[HSE06 hybrid DFT] HfZrO4 (Pc), Sr on Hf's site next to a vacancy of O, polar orthorhombic phase, Hf and Zr in alternate (001) planes, charge -1, spin 1/2, on the O site with 2 Hf and 1 Zr at a mean 2.11 Å, about C1 symmetry, nucleus: Zr with 7 O at 2.04 to 2.27 Å, 3.53 Å from the atom with the most spin (remark: the isotropic part is numerically unsure by about 3 MHz; the isotropic part lacks core polarization): a_iso(⁹¹Zr) = -15.0 MHz
[PBEsol on HSE06 geometries] monoclinic zirconia (P21/c), F_i-Nb_Zr pair, charge +1, spin 1/2, about C1 symmetry, nucleus: Zr with 7 O at 2.07 to 2.29 Å and 1 F at 2.25 Å, 2.22 Å from the atom with the most spin (remark: a lower, rearranged state exists; the isotropic part is numerically unsure by about 3 MHz; the isotropic part lacks core polarization): a_iso(⁹¹Zr) = 2.55 MHz
[HSE06 hybrid DFT] ZrSiO4 (I41/amd), vacancy of O next to a vacancy of O, charge +1, spin 1/2, about C2v symmetry, nucleus: Zr with 7 O at 2.05 to 2.25 Å, 3.7 Å from the atom with the most spin, mean of 2 alike (remark: hardly checked against measurements for such a metal; much of the isotropic part may be the PAW potential's error; the isotropic part is numerically unsure by about 3 MHz; the orbital term is left out, and may be large; the isotropic part lacks core polarization): a_iso(⁹¹Zr) = -14.6 MHz